Simulation summary

When N at the Σ17 (410)[001] symmetric tilt grain boundary in fcc Cu (1.26 solute atoms per nm²) is calculated with RPBE (remark: the same calculation in r2SCAN missed its lab check), the segregation energy at the most favorable segregation site, referenced to the lowest-energy bulk Cu site (negative means segregation is favorable) is -0.84 eV.